{"formula": "reaction Ru(EtCp)(dmpd)* + O* → Ru(EtCp)* + CH3C(CH2)CHC(CH3)CH2O* on Ru(0001)", "case": "dmpd: 2,4-dimethylpentadienyl", "xc": "rev-vdW-DF2", "remark": "this method puts whole depositions too far uphill; an adsorbed state has a lower form, perhaps behind a barrier", "Δ_rE for separately adsorbed species [eV]": -1.68}
{"formula": "bare WC(0001), ending in W", "case": "reaction Hf(NMe2)4 → C8H23HfN4* + H* (by C-H scission; Hf(NMe2)4 = tetrakis(dimethylamido)hafnium), 0.88 nm² supercell", "xc": "rev-vdW-DF2//r2SCAN+rVV10", "remark": "not checked against measurements", "adsorbed-product state energy with respect to the isolated reactants [eV]": -4.96}
{"formula": "Ge(111) with H termination away from the reaction site", "case": "reaction CH3* + H* → CH4(g) (recombinative desorption) at two neighbouring top atoms (Ge-CH3 and Ge-H), 1.25 nm² surface cell", "xc": "HSE06-D3(BJ)//r2SCAN+rVV10", "remark": "not checked against measurements", "reaction energy to the separated products [eV]": 1.36, "energy of reaction to the adsorbed products (desorption not included) [eV]": 1.13, "energy of desorption of the gaseous product [eV]": 0.23}
{"formula": "stepped 4H-SiC(000-1) surface with bilayer steps, H-terminated except at the reaction site", "case": "reaction SiHCl(g) → SiHCl* (addition to dangling bonds; one Si atom bonds to the bare site) at a bare Si atom at a step's edge, neighbouring Si site occupied by H, cell area 2.62 nm²", "xc": "rev-vdW-DF2//r2SCAN+rVV10", "remark": "not checked against measurements", "overall reaction energy, from the separated reactants to the product [eV]": -2.12}